First-principles data

When Pd on Hf's site in HfZrO4 [P21] (an ordered alloy) is calculated with DD-RSH-CAM, the distance from the Pd atom to its nearest neighbour, O (charge -1) is 2.01 Å, the displacement of the Pd atom from the lattice site (charge -1) is 0.28 Å, the distance from the Pd atom to its nearest neighbour, O (charge -2) is 2.15 Å, the displacement of the Pd atom from the lattice site (charge -2) is 0.25 Å, the distance from the Pd atom to its nearest neighbour, O (charge -3) is 2.13 Å and the displacement of the Pd atom from the lattice site (charge -3) is 0.35 Å.
When Pd on Sc's site in cubic Sc2O3 [Ia-3] (on the 8a site with 6 O neighbours at a mean 2.12 Å) is calculated with r2SCAN, the distance from the Pd atom to its nearest neighbour, O (charge -3) is 2.09 Å and the displacement of the Pd atom from the lattice site (charge -3) is 1.10 Å.